Task: estimate the r²SCAN+rVV10 result for Cs3Nb(O2)4 (space group I-42m).
Answer: magnetic moment 0.00 μB per atom

Q: What does r2SCAN give for Co₂CsAs₂ (space group I4/mmm, #139)?
A: The magnetic moment is 0.00 μB per atom.

Task: estimate the r²SCAN+rVV10 result for SiTe (space group Fm-3m).
Answer: magnetic moment 0.00 μB per atom

Q: What does PBEsol give for PdSiSe (space group Pca2₁, #29)?
A: The magnetic moment is 0.00 μB per atom.